HSE06 hybrid DFT run on bixbyite Ga2O3 finished: calculated band gap = 4.33 eV; vs experimental value: Ga2O3 (β, monoclinic): band gap 4.8 eV (approximate)
HSE06 hybrid DFT run on orthorhombic Pt5IrSi3 [Amm2, no. 38] finished: calculated band gap = 0.00 eV
LDA (VWN) run on spinel CdIn2O4 [Fd-3m, no. 227] finished: calculated band gap = 0.93 eV
HSE06 hybrid DFT run on monoclinic CaLi2SiSTe3 [Cm, no. 8] finished: calculated band gap = 1.79 eV
PBEsol+SOC run on cubic ZrCoNiZn [F-43m, no. 216] finished: calculated band gap = 0.00 eV
HSE06 hybrid DFT run on monoclinic Rh2CuAl5 [Pm, no. 6] finished: calculated band gap = 0.00 eV
HSE06 hybrid DFT run on hexagonal HfCuGe [P6_3/mmc, no. 194] finished: calculated band gap = 0.00 eV
GGA-PBEsol run on tetragonal Ti3Zn2Si [P4/mmm, no. 123] finished: calculated band gap = 0.00 eV
HSE06 hybrid DFT run on orthorhombic Pb4CGe3 [Amm2, no. 38] finished: calculated band gap = 0.00 eV
mBEEF run on tetragonal PbGe4C [I-4m2, no. 119], pressurized to 3 GPa finished: calculated band gap = 0.00 eV
r2SCAN+D3(BJ) run on monoclinic SnPt2S2Se4 [C2/m, no. 12] finished: calculated band gap = 0.68 eV
HSE06 hybrid DFT run on InGaAl3Sb5 [Imm2] finished: calculated band gap = 1.28 eV
r2SCAN+rVV10+SOC run on monoclinic InGa2Al2Sb5 [Cm, no. 8] finished: calculated band gap = 0.57 eV
DSH+SOC run on triclinic CuC2NH2Br [P-1, no. 2], biaxially strained by -1.2% in the (010) plane finished: calculated band gap = 3.43 eV
HSE06 hybrid DFT run on rhombohedral CaMgSe2 [R-3m, no. 166], in the CaMgS2 lattice finished: calculated band gap = 2.94 eV
B1WC run on Ga2Se2Te [I41md] finished: calculated band gap = 2.62 eV